Computed values

With r2SCAN+SOC, we obtain for holes in Na2[B(OH)4]Cl (space group P4/nmm) (remark: The holes are so heavy that they may hop rather than move in bands, which the calculation assumes) a thermoelectric power at 900 K and a carrier density of 1e+18 cm⁻³ of 812 μV K⁻¹, a thermoelectric power at 900 K and a carrier density of 1e+19 cm⁻³ of 613 μV K⁻¹, a thermoelectric power at 900 K and a carrier density of 1e+20 cm⁻³ of 414 μV K⁻¹ and a thermoelectric power at 900 K and a carrier density of 1e+21 cm⁻³ of 214 μV K⁻¹. Calculations on p-type carriers in Ag<sub>4</sub>O<sub>4</sub>Si (space group P4<sub>2</sub>/n, no. 86) with r2SCAN+SOC (remark: The undoped crystal's own electrons and holes change the coefficient by 10 μV/K or more up to 10¹⁸ per cm³ at 900 K, and the second set's often at heavier doping and lower temperature too. Those values hang on the gap, and on giving electrons and holes the same relaxation time. r2SCAN usually makes a gap too narrow. HSE06 gives these bands a gap of 1.84 eV) yield a thermoelectric power at 900 K and a carrier density of 1e+18 cm⁻³ of 321 μV K⁻¹, a thermoelectric power at 900 K and a carrier density of 1e+19 cm⁻³ of 526 μV K⁻¹, a thermoelectric power at 900 K and a carrier density of 1e+20 cm⁻³ of 337 μV K⁻¹ and a thermoelectric power at 900 K and a carrier density of 1e+21 cm⁻³ of 152 μV K⁻¹.